Computed values

GGA-PBEsol predicts that CoSi [P2_13] (B20 structure, [110] uniaxial tensile loading, lateral stresses relaxed to zero) (remark: the same calculation in r2SCAN missed its lab check) has an ideal tensile strength (first peak of the true stress) of 25.9 GPa.

RPBE predicts that Rh2Si [Pnma] (Co2Si-type, b < a < c, uniaxial tension along [010], all other stress components relaxed) (remark: the same calculation in r2SCAN missed its lab check; in r2SCAN an instability sets in before the peak) has an ideal tensile strength (first peak of the true stress) of 18.5 GPa.

r2SCAN meta-GGA gives an ordered alloy formed by replacing 1 out of every 16 Mo atoms with Ge in Mo [Im-3m] (uncharged Mo15Ge ordered cell, symmetry Pm-3m, pulled along [100] under uniaxial stress) (remark: not checked against measurements; earlier instabilities weren't tested) an ideal tensile strength (first peak of the true stress) of 25.5 GPa, an engineering tensile strain at the peak stress of 12.5 % and a change in the ideal tensile strength from the pure host's of -19.3 %.

r2SCAN meta-GGA gives PtAl2 [Fm-3m] (fluorite structure, [100] tension at a constant hydrostatic pressure of 4 GPa, other stress components relaxed, stress and strain relative to the hydrostatic state) (remark: not checked against measurements; in r2SCAN an instability sets in before the peak) an ideal tensile strength (first peak of the true stress) of 43.2 GPa and an engineering tensile strain at the peak stress of 55 %.

RPBE predicts that W5Si3 [I4/mcm] (W5Si3-type crystal, [001] tensile test, cell otherwise free to relax) (remark: the same calculation in r2SCAN missed its lab check; in r2SCAN an instability sets in before the peak) has an ideal tensile strength (first peak of the true stress) of 29.7 GPa.

RPBE predicts that Mg substituting for Cu at the Σ5 (310)[001] symmetric tilt grain boundary in fcc Cu (one Mg atom per 0.20 nm² of boundary, pulled along its normal at 0 K with the lateral lattice held, 40-site bicrystal 3.6 Å across at its narrowest with boundaries 12 Å apart) (remark: not checked against measurements; usually a few % past an instability) has an ideal tensile strength (the highest normal stress) of 12.4 GPa.

GGA-PBEsol predicts that the Σ7 (21-30)[0001] symmetric tilt grain boundary in hcp Ru (mode I loading normal to the GB, 0 K, lateral lattice clamped, bicrystal with 54 sites, narrowest span 4.3 Å, interboundary distance 12 Å, 450 eV cutoff) (remark: not checked against measurements; usually a few % past an instability) has an ideal tensile strength (the highest normal stress) of 32.9 GPa.

RPBE predicts that LiF [Fm-3m] (tensile axis ∥ [100], all other σ_ij = 0) (remark: the same calculation in r2SCAN missed its lab check; in r2SCAN an instability sets in before the peak) has an ideal tensile strength (first peak of the true stress) of 3.38 GPa.

r2SCAN meta-GGA predicts that NiSi2 [Fm-3m] (fluorite-type structure, in tension along [100], other stresses relaxed) (remark: this method missed its lab check; in r2SCAN an instability sets in before the peak) has an ideal tensile strength (first peak of the true stress) of 32.4 GPa and a ratio of the ideal strength to the Young's modulus of 0.363.

HSE06 on r²SCAN+rVV10 geometries predicts that HfS2 [P-3m1] (1T, tension along [10-10], other stresses relaxed) (remark: the same calculation in r2SCAN+rVV10 missed its lab check; in r2SCAN+rVV10 an instability sets in before the peak) has an ideal tensile strength (estimated at r2SCAN+rVV10's peak strain) of 17.7 GPa.

RPBE predicts that an ordered alloy formed by replacing 1 out of every 8 N atoms with F in TiN [Fm-3m] (neutral Ti8N7F cell of symmetry Fm-3m, in tension along [100], other stresses relaxed) (remark: not checked against measurements; earlier instabilities weren't tested; the pure host has one before its peak) has an ideal tensile strength (first peak of the true stress) of 21.3 GPa, an engineering tensile strain at the peak stress of 12.5 % and a change in the ideal tensile strength from the pure host's of -19.4 %.

HSE06 on r²SCAN geometries gives an ordered alloy with Sn on 1 of 8 Al sites in AlN [P63mc] (wurtzite structure, neutral Al7SnN8 cell of symmetry Cm, in tension along [0001], other stresses relaxed) (remark: not checked against measurements; the cell distorts with no load, and only one orientation of that was followed; earlier instabilities weren't tested) an ideal tensile strength (estimated at r2SCAN's peak strain) of 29.6 GPa.

r2SCAN meta-GGA predicts that Cu3Sn [Pmmn] (D0a with b < c < a, tensile loading in the [100] direction, remaining five stress components at zero) (remark: this method missed its lab check) has an ideal tensile strength (first peak of the true stress) of 5.92 GPa and a ratio of the ideal strength to the Young's modulus of 0.046.

RPBE predicts that WSi2 [I4/mmm] (C11b structure, in tension along [111], other stresses relaxed) (remark: the same calculation in r2SCAN missed its lab check; in r2SCAN an instability sets in before the peak) has an ideal tensile strength (first peak of the true stress) of 36.9 GPa.

RPBE gives an ordered alloy formed by replacing 1 out of every 16 W atoms with Ru in W [Im-3m] (uncharged W15Ru ordered cell, symmetry Pm-3m, pulled along [100] under uniaxial stress) (remark: not checked against measurements; earlier instabilities weren't tested) an ideal tensile strength (first peak of the true stress) of 23.8 GPa, an engineering tensile strain at the peak stress of 12.5 % and a change in the ideal tensile strength from the pure host's of -13.0 %.

r2SCAN meta-GGA gives SiC [P6_3mc] (6H phase, stretched in the [2-1-10] direction, transverse and shear stresses relaxed) (remark: this method missed its lab check) an ideal tensile strength (first peak of the true stress) of 59.0 GPa and a ratio of the ideal strength to the Young's modulus of 0.118.

GGA-PBEsol gives RhSi [P213] (B20 structure, in tension along [111], other stresses relaxed) (remark: the same calculation in r2SCAN missed its lab check) an ideal tensile strength (first peak of the true stress) of 20.8 GPa.

RPBE predicts that an ordered alloy formed by replacing 1 out of every 16 Ge atoms with Si in Ge [Fd-3m] (Ge15Si (R3m), uncharged cell, stretched in the [111] direction with all other strains free to relax) (remark: not checked against measurements; earlier instabilities weren't tested) has an ideal tensile strength (first peak of the true stress) of 11.3 GPa, an engineering tensile strain at the peak stress of 17.5 % and a change in the ideal tensile strength from the pure host's of 3.7 %.